DFT results

When rhombohedral Pd2KO3 [R-3m, rhombohedral] is calculated with RPBE (remark: doubtful: it includes the strain energy of another functional's geometry), the ΔE_f is -0.78 eV atom⁻¹. We ran r²SCAN+rVV10 on In8WSSe6 [P3m1] and found that its ΔE_f is -0.33 eV atom⁻¹. When cubic perovskite MnKF3 is calculated with LDA (remark: not the ground state; doubtful: it includes the strain energy of another functional's geometry), the ΔE_f is -2.70 eV atom⁻¹. We ran PBE on Mn2RuCo [Pmmm] (remark: doubtful: it includes the strain energy of another functional's geometry) and found that its ΔE_f is 0.25 eV atom⁻¹. When SnGeO2 [I4mm] is calculated with vdW-DF-C09, the ΔE_f is -1.33 eV atom⁻¹. When monoclinic As2P5Br3 [Cm, monoclinic] is calculated with PET-OMat-S (machine-learned potential) (remark: doubtful: it includes the strain energy of another functional's geometry), the ΔE_f is -0.04 eV atom⁻¹. When rhombohedral MoNb4CN4 [R3m, rhombohedral] is calculated with PET-OMat-S (machine-learned potential), the ΔE_f is -0.70 eV atom⁻¹. We ran PBE on Ba2ScNbSe6 [Fm-3m] and found that its ΔE_f is -1.55 eV atom⁻¹.